First-principles data

Within RPBE//r2SCAN+rVV10, the etch step (*O)2SiF2 + H2O(g) → (*O)SiF2(OH) + *OH (H2O breaking the Si-O back bond; once the site has reacted with 1 HF) on amorphous SiO2 surface bearing 4.1 OH per square nanometre (four-coordinate silicon site, initial bond distances 1.57 and 1.57 Å to fluorine, 1.61 and 1.61 Å to oxygen, 1.45 nm² cell) (remark: r2SCAN+rVV10 missed its lab check on barriers; a higher saddle may lie on the way; one patch of a glass that a learned potential made; one site of one small amorphous model; the surface is metastable, as it has a lower form) is found to have an activation energy E_a, referenced to the adsorbed state of 1.71 eV, an E_TS relative to the separated reactants of 1.30 eV and a reverse activation barrier, E_a,rev of 1.43 eV.
The etch step (*Si)SiCl3 + Cl(g) → *Si• + SiCl4(g) (Cl• breaking the last Si-Si back bond; once the site has reacted with 2 HCl) on Si(111), with one H on each top Si atom (1.15 nm² cell) was studied in RPBE//r2SCAN+rVV10 (remark: r2SCAN+rVV10 missed its lab check on barriers; a barrierless path may exist; its electronic state is in doubt; semilocal DFT tends to lower or remove radicals' barriers; the path was followed in a higher electronic state), where its activation energy E_a, referenced to the adsorbed state equals 0.34 eV and its E_a,rev (from the adsorbed products) equals 3.35 eV.